First-principles data

MnZnSrF6 in #149 | r2SCAN+U | shear modulus G: 24.4 GPa | modulus of elasticity in tension: 65.7 GPa | Poisson's ratio σ: 0.35 | density: 4.04 g cm⁻³ | bulk modulus: 68.9 GPa | elastic anisotropy (universal index): 1.3